Computed values

Crystal & Space group & Case & Method & Remark & Result \\
\hline
nickel nitride & P6_322 & relaxed using the r2SCAN functional & r²SCAN & - & ballistic conductance per area (across the (0001) plane) 0.680 ×10¹⁵ S/m²; ballistic conductance per area (across the (10-10) plane) 0.412 ×10¹⁵ S/m²; ballistic conductance per area (across the (11-20) plane) 0.414 ×10¹⁵ S/m²; ballistic conductance per area (across the (10-11) plane) 0.553 ×10¹⁵ S/m² \\
Pd5InAs & P4/mmm & relaxed using the r2SCAN functional & r2SCAN + spin-orbit coupling & - & ballistic conductance per area (across the (001) plane) 0.266 ×10¹⁵ S/m²; ballistic conductance per area (across the (100) plane) 0.204 ×10¹⁵ S/m²; ballistic conductance per area (across the (110) plane) 0.216 ×10¹⁵ S/m²; ballistic conductance per area (across the (101) plane) 0.223 ×10¹⁵ S/m²; ballistic conductance per area (across the (111) plane) 0.220 ×10¹⁵ S/m² \\
Ru2Si & Pnma & - & GGA-PBEsol & not checked against measurements & ballistic conductance per area (across the (001) plane) 0.545 ×10¹⁵ S/m²; ballistic conductance per area (across the (100) plane) 0.511 ×10¹⁵ S/m²; ballistic conductance per area (across the (010) plane) 0.735 ×10¹⁵ S/m²; ballistic conductance per area (across the (110) plane) 0.650 ×10¹⁵ S/m²; ballistic conductance per area (across the (101) plane) 0.554 ×10¹⁵ S/m²; ballistic conductance per area (across the (011) plane) 0.684 ×10¹⁵ S/m² \\
D0a MoNi3 & - & axes labelled so that a is shorter than b & LAK & not checked against measurements & ballistic conductance per area (across the (111) plane) 0.686 ×10¹⁵ S/m²; ballistic conductance per area (mean over all planes) 0.721 ×10¹⁵ S/m² \\
CrB-type vanadium monoboride & - & r2SCAN-optimized geometry with lattice parameters c < a < b & HSE & - & ballistic conductance per area (across the (001) plane) 0.564 ×10¹⁵ S/m²; ballistic conductance per area (across the (100) plane) 0.432 ×10¹⁵ S/m²; ballistic conductance per area (across the (010) plane) 0.546 ×10¹⁵ S/m²; ballistic conductance per area (across the (110) plane) 0.447 ×10¹⁵ S/m²; ballistic conductance per area (across the (101) plane) 0.504 ×10¹⁵ S/m²; ballistic conductance per area (across the (011) plane) 0.564 ×10¹⁵ S/m² \\
LuTl3 & Pm-3m & r2SCAN structure & LAK & - & ballistic conductance per area (across the (001) plane) 0.692 ×10¹⁵ S/m²; ballistic conductance per area (across the (110) plane) 0.707 ×10¹⁵ S/m²; ballistic conductance per area (across the (111) plane) 0.691 ×10¹⁵ S/m² \\
Al5Mo & R-3c & - & r²SCAN & not checked against measurements & ballistic conductance per area (across the (0001) plane) 0.379 ×10¹⁵ S/m²; ballistic conductance per area (across the (10-10) plane) 0.347 ×10¹⁵ S/m²; ballistic conductance per area (across the (11-20) plane) 0.342 ×10¹⁵ S/m²; ballistic conductance per area (across the (10-11) plane) 0.348 ×10¹⁵ S/m²; ballistic conductance per area (mean over all planes) 0.351 ×10¹⁵ S/m² \\
hcp sodium & - & relaxed using the r2SCAN functional & LAK & - & ballistic conductance per area (across the (0001) plane) 0.526 ×10¹⁵ S/m²; ballistic conductance per area (across the (10-10) plane) 0.525 ×10¹⁵ S/m²; ballistic conductance per area (across the (11-20) plane) 0.525 ×10¹⁵ S/m²; ballistic conductance per area (across the (10-11) plane) 0.524 ×10¹⁵ S/m² \\
TaPd2 & Immm & - & r²SCAN & not checked against measurements & ballistic conductance per area (across the (111) plane) 0.885 ×10¹⁵ S/m²; ballistic conductance per area (mean over all planes) 0.786 ×10¹⁵ S/m² \\
MgCu2-type Al2Ca & - & - & LAK & not checked against measurements & ballistic conductance per area (across the (001) plane) 0.649 ×10¹⁵ S/m²; ballistic conductance per area (across the (110) plane) 0.642 ×10¹⁵ S/m²; ballistic conductance per area (across the (111) plane) 0.598 ×10¹⁵ S/m²; ballistic conductance per area (mean over all planes) 0.641 ×10¹⁵ S/m² \\
beta-molybdenum monoboride & - & r2SCAN-optimized geometry with lattice parameters c < a < b & HSE & - & ballistic conductance per area (across the (001) plane) 1.24 ×10¹⁵ S/m²; ballistic conductance per area (across the (100) plane) 0.855 ×10¹⁵ S/m²; ballistic conductance per area (across the (010) plane) 0.925 ×10¹⁵ S/m²; ballistic conductance per area (across the (110) plane) 0.876 ×10¹⁵ S/m²; ballistic conductance per area (across the (101) plane) 1.03 ×10¹⁵ S/m²; ballistic conductance per area (across the (011) plane) 1.20 ×10¹⁵ S/m² \\
HfMoP & P-62m & relaxed using the r2SCAN functional & GGA-PBEsol & - & ballistic conductance per area (across the (0001) plane) 0.365 ×10¹⁵ S/m²; ballistic conductance per area (across the (10-10) plane) 0.219 ×10¹⁵ S/m²; ballistic conductance per area (across the (11-20) plane) 0.220 ×10¹⁵ S/m²; ballistic conductance per area (across the (10-11) plane) 0.340 ×10¹⁵ S/m² \\
fluorite-type PtIn2 & - & - & RPBE & not checked against measurements & ballistic conductance per area (across the (001) plane) 0.764 ×10¹⁵ S/m²; ballistic conductance per area (across the (110) plane) 0.733 ×10¹⁵ S/m²; ballistic conductance per area (across the (111) plane) 0.769 ×10¹⁵ S/m²; ballistic conductance per area (mean over all planes) 0.754 ×10¹⁵ S/m² \\
YZnAl & P6_3/mmc & relaxed using the r2SCAN functional & r2SCAN + spin-orbit coupling & - & ballistic conductance per area (across the (0001) plane) 0.380 ×10¹⁵ S/m²; ballistic conductance per area (across the (10-10) plane) 0.482 ×10¹⁵ S/m²; ballistic conductance per area (across the (11-20) plane) 0.502 ×10¹⁵ S/m²; ballistic conductance per area (across the (10-11) plane) 0.491 ×10¹⁵ S/m² \\
ditungsten nitride & I4_1/amd & - & RPBE & not checked against measurements; the lattice has imaginary phonons at 295 K in one or more functionals & ballistic conductance per area (across the (001) plane) 0.775 ×10¹⁵ S/m²; ballistic conductance per area (across the (100) plane) 0.903 ×10¹⁵ S/m²; ballistic conductance per area (across the (110) plane) 0.896 ×10¹⁵ S/m²; ballistic conductance per area (across the (101) plane) 0.898 ×10¹⁵ S/m²; ballistic conductance per area (across the (111) plane) 0.899 ×10¹⁵ S/m²; ballistic conductance per area (mean over all planes) 0.881 ×10¹⁵ S/m² \\
Mo3CoB3 & Cmcm & r2SCAN-relaxed structure, a < b < c & HSE & - & ballistic conductance per area (across the (001) plane) 0.477 ×10¹⁵ S/m²; ballistic conductance per area (across the (100) plane) 0.466 ×10¹⁵ S/m²; ballistic conductance per area (across the (010) plane) 0.332 ×10¹⁵ S/m²; ballistic conductance per area (across the (110) plane) 0.455 ×10¹⁵ S/m²; ballistic conductance per area (across the (101) plane) 0.468 ×10¹⁵ S/m²; ballistic conductance per area (across the (011) plane) 0.408 ×10¹⁵ S/m² \\
Ca4In2N & I41/amd & r2SCAN structure & r²SCAN & - & ballistic conductance per area (across the (001) plane) 0.0472 ×10¹⁵ S/m²; ballistic conductance per area (across the (100) plane) 0.229 ×10¹⁵ S/m²; ballistic conductance per area (across the (110) plane) 0.244 ×10¹⁵ S/m²; ballistic conductance per area (across the (101) plane) 0.228 ×10¹⁵ S/m²; ballistic conductance per area (across the (111) plane) 0.243 ×10¹⁵ S/m² \\
Sc5Rh2In4 & Pbam & r2SCAN-optimized geometry with lattice parameters c < a < b & GGA-PBEsol & - & ballistic conductance per area (across the (111) plane) 0.408 ×10¹⁵ S/m² \\
Ni2TaAl & Fm-3m & - & r2SCAN + spin-orbit coupling & not checked against measurements; the lattice has imaginary phonons at 295 K in one or more functionals & ballistic conductance per area (across the (001) plane) 0.587 ×10¹⁵ S/m²; ballistic conductance per area (across the (110) plane) 0.622 ×10¹⁵ S/m²; ballistic conductance per area (across the (111) plane) 0.654 ×10¹⁵ S/m²; ballistic conductance per area (mean over all planes) 0.626 ×10¹⁵ S/m² \\
A15 Nb3Al & Pm-3n & - & TASK & not checked against measurements; the lattice has imaginary phonons at 295 K in one or more functionals & ballistic conductance per area (across the (001) plane) 0.898 ×10¹⁵ S/m²; ballistic conductance per area (across the (110) plane) 0.954 ×10¹⁵ S/m²; ballistic conductance per area (across the (111) plane) 0.969 ×10¹⁵ S/m²; ballistic conductance per area (mean over all planes) 0.947 ×10¹⁵ S/m² \\
AgCd & Pm-3m & - & r2SCAN + spin-orbit coupling & not checked against measurements; the lattice has imaginary phonons at 295 K in one or more functionals & ballistic conductance per area (across the (001) plane) 0.828 ×10¹⁵ S/m²; ballistic conductance per area (across the (110) plane) 0.804 ×10¹⁵ S/m²; ballistic conductance per area (across the (111) plane) 0.853 ×10¹⁵ S/m²; ballistic conductance per area (mean over all planes) 0.825 ×10¹⁵ S/m² \\
TaNiB2 & Pnma & structure optimized with r2SCAN, axes chosen so that c > a > b & r²SCAN & - & ballistic conductance per area (across the (001) plane) 0.190 ×10¹⁵ S/m²; ballistic conductance per area (across the (100) plane) 0.441 ×10¹⁵ S/m²; ballistic conductance per area (across the (010) plane) 0.365 ×10¹⁵ S/m²; ballistic conductance per area (across the (110) plane) 0.357 ×10¹⁵ S/m²; ballistic conductance per area (across the (101) plane) 0.376 ×10¹⁵ S/m²; ballistic conductance per area (across the (011) plane) 0.348 ×10¹⁵ S/m² \\
NiSbSe & P2_13 & relaxed using the r2SCAN functional & r2SCAN + spin-orbit coupling & - & ballistic conductance per area (across the (001) plane) 0.346 ×10¹⁵ S/m²; ballistic conductance per area (across the (110) plane) 0.317 ×10¹⁵ S/m²; ballistic conductance per area (across the (111) plane) 0.322 ×10¹⁵ S/m² \\
B2 IrAl & - & relaxed using the r2SCAN functional & HSE & - & ballistic conductance per area (across the (001) plane) 0.287 ×10¹⁵ S/m²; ballistic conductance per area (across the (110) plane) 0.278 ×10¹⁵ S/m²; ballistic conductance per area (across the (111) plane) 0.277 ×10¹⁵ S/m² \\